MgBi3 in Imm2; r²SCAN+rVV10; width of the hyperbolic region: 0.00 eV; average interband ε₂ between 800 and 2500 nm: 45
YScAu6 in Pmm2; r²SCAN; width of the hyperbolic region: 0.00 eV; average interband ε₂ between 800 and 2500 nm: 40